| compound | symmetry | experiment | method | bulk modulus by the RPA [GPa] |
|---|---|---|---|---|
| gahnite (ZnAl2O4) | - | bulk modulus = 207 GPa (spinel, 298 K, isothermal, second-order Birch-Murnaghan fit, high-pressure X-ray diffraction) | the RPA on the bulk modulus (on r2SCAN's orbitals) | 214 |
| BaRh2Cu | R-3m | - | the RPA on the bulk modulus (on r2SCAN's orbitals) | 102 |
| CdInPS | R3m | - | the RPA on the bulk modulus (on r2SCAN's orbitals) | 67.2 |
| TaMoN | P4/nmm | - | the RPA on the bulk modulus (on r2SCAN's orbitals) | 337 |
| zinc-blende InAs | F-43m | bulk modulus = 57.94 GPa | the RPA on the bulk modulus (on r2SCAN's orbitals) | 60.3 |
| Ti3CS | Cmcm | - | the RPA on the bulk modulus (on r2SCAN's orbitals) | 167 |
| Mg8ZnN6 | P6_3/mcm | - | the RPA on the bulk modulus (on r2SCAN's orbitals) | 117.4 |
| CuBSeS | Cc | - | the RPA on the bulk modulus (on r2SCAN's orbitals) | 109 |
| LaCuOS | P4/nmm | - | the RPA on the bulk modulus (on r2SCAN's orbitals) | 93.9 |
| cubic perovskite CsSnCl3 | - | - | the RPA on the bulk modulus (on r2SCAN's orbitals) | 28.1 |
| MgZr3O | Cmcm | - | the RPA on the bulk modulus (on r2SCAN's orbitals) | 111 |
| Li2NiGe2 | I4_1/amd | - | the RPA on the bulk modulus (on r2SCAN's orbitals) | 78.7 |
| TiMo3B4 | Amm2 | - | the RPA on the bulk modulus (on r2SCAN's orbitals) | 293 |
| Ra3SrN2F2 | Cm | - | the RPA on the bulk modulus (on r2SCAN's orbitals) | 48.7 |
| Hf3ZrC2 | R-3m | - | the RPA on the bulk modulus (on r2SCAN's orbitals) | 154 |
| HfVSi | P4/nmm | - | the RPA on the bulk modulus (on r2SCAN's orbitals) | 168 |
| AgHg2AlSe4 | I-42m | - | the RPA on the bulk modulus (on r2SCAN's orbitals) | 56.8 |
| Zr3GaO | Cmcm | - | the RPA on the bulk modulus (on r2SCAN's orbitals) | 155 |
| delafossite AgAlO2 | R-3m | - | the RPA on the bulk modulus (on r2SCAN's orbitals) | 171 |
| TiCoRuAl | F-43m | - | the RPA on the bulk modulus (on r2SCAN's orbitals) | 195 |
| Ca2RhCu3 | R-3m | - | the RPA on the bulk modulus (on r2SCAN's orbitals) | 83 |
| Ti3GaC | Pm-3m | - | the RPA on the bulk modulus (on r2SCAN's orbitals) | 158 |
| ScRuSi | P-62m | - | the RPA on the bulk modulus (on r2SCAN's orbitals) | 167 |
| La2InGa2 | Cmmm | - | the RPA on the bulk modulus (on r2SCAN's orbitals) | 59.3 |